First-principles data

With PW91, we obtain for S2 Se1 Sn2 Te1 (space group Cm) (remark: doubtful: it includes the strain energy of another functional's geometry) an energy of mixing from Sn2S3Se and Sn2Te3Se in the Cm structure of 22.63 meV/atom.